compound & space group & method & result \\
\hline
Ba3Co & Cmmm & GGA-PBEsol & lowest optical phonon at the zone centre (negative if imaginary) -58.53 cm⁻¹ \\
Al3Ga2B3As8 & P-6m2, no. 187 & rev-vdW-DF2 & reflectance at 589 nm 35.47 %; refractive index at 589 nm 2.414; extinction coefficient at 589 nm 1.819; refractive index at 193 nm 1.181; extinction coefficient at 193 nm 2.251 \\